We ran PBE on the (111) facet of cubic diamond (carbon) (H-terminated 10.3 Å slab) and found that its valence band maximum below the vacuum level is 3.62 eV. When a neutral hydrogen interstitial defect in MgZnO₂ (magnesium zinc oxide) in P3m1 (36-atom simulation cell, with respect to the elemental phases) is calculated with LDA (remark: doubtful: it includes the strain energy of another functional's geometry), the E_f is 0.88 eV.